DFT results

vacancy-ordered double perovskite Rb$_2$PtBr$_6$ by r2SCAN + spin-orbit coupling → r2SCAN band gap with spin-orbit coupling 1.28 eV
Ag$_3$TeSe$_3$Br (R3m) by r2SCAN + spin-orbit coupling → r2SCAN band gap with spin-orbit coupling 1.04 eV
Li$_3$YAc$_2$Se$_6$ (C2/m) by r2SCAN + spin-orbit coupling → r2SCAN band gap with spin-orbit coupling 2.06 eV
BaY$_2$Te$_4$ (Cmcm) by r2SCAN + spin-orbit coupling → r2SCAN band gap with spin-orbit coupling 0.54 eV
OsC$_4$O$_4$Cl$_2$ (C2/c) by r2SCAN + spin-orbit coupling → r2SCAN band gap with spin-orbit coupling 3.19 eV
Rb$_2$TlAs (P2$_1$/m) by r2SCAN + spin-orbit coupling → r2SCAN band gap with spin-orbit coupling 0.71 eV
Cs2Ni2PtSe4 (Fmmm) by r2SCAN + spin-orbit coupling → r2SCAN band gap with spin-orbit coupling 1.04 eV
RbTl$_2$SeF (P2$_1$/m) by r2SCAN + spin-orbit coupling → r2SCAN band gap with spin-orbit coupling 1.14 eV
BaHgGeS$_4$ (Ama2) by r2SCAN + spin-orbit coupling → r2SCAN band gap with spin-orbit coupling 2.28 eV
Rb2PdSe16 (P-4b2) by r2SCAN + spin-orbit coupling → r2SCAN band gap with spin-orbit coupling 1.10 eV
C$_{30}$H$_{22}$Cl$_6$N$_6$Pd (P$\bar{1}$) by r2SCAN + spin-orbit coupling → r2SCAN band gap with spin-orbit coupling 1.94 eV
K2LiCaBr5 (Cmc21) by r2SCAN + spin-orbit coupling → r2SCAN band gap with spin-orbit coupling 4.88 eV